First-principles data

β-Si3N4(10-10) with 4.5 NH2 and 4.5 NH per nm², Zn atom (bonded to 2 C, and to N of the surface) of intact adsorbed ZnEt2, coverage 0.76 per nm² by PBEsol ΔSCF on r²SCAN+rVV10 geometries (remark: not checked against measurements) → ΔBE of Zn 2p3/2 vs. 2-fold C-coordinated Zn in gas-phase Zn(C2H5)2 -2.78 eV
surface reaction CH3C* + O* ⟶ CH2C* + OH* on the Ir(100) slab by harmonic transition-state theory on RPBE//rev-vdW-DF2 → log10(k_f/s⁻¹) at 200 °C, per site at unit coverages 2.5, log10(k_f/s⁻¹) at 300 °C, per site at unit coverages 4.1, log10(k_f/s⁻¹) at 400 °C, per site at unit coverages 5.3, 300 °C reverse rate constant per site at unit coverages, log10(k/s⁻¹) 6.5